DFT results

A Hf dopant on a vanadium site (Hf(V)) in V3Co intermetallic (Pm-3n, cubic) (1 in 24) was studied in r²SCAN, where its lattice constant a equals 4.646 Å, its mean distance from the doped site to its 14 nearest neighbours equals 2.757 Å and its change in volume per atom equals 1.987 %. A (110) thin film of Y2RuCo intermetallic (about 7 Å thick, with Fe for the outermost Co) was studied in PBEsol, where its density of states within about 0.2 eV of the Fermi level equals 1.407 states/eV per atom, its spin polarisation near the Fermi level equals -59.17 % and its largest spin moment on one atom equals 2.445 μB. Within MACE-MPA-0 (machine-learned potential), the (110) surface of TiW2Mn (F-43m) (6.5 Å film) is found to have a surface energy of 2.67 J/m². Within r²SCAN, the (010) facet of Ru2CuAl3 intermetallic (Cmmm, orthorhombic) (6.2 Å film) is found to have a surface energy of 2.22 J/m².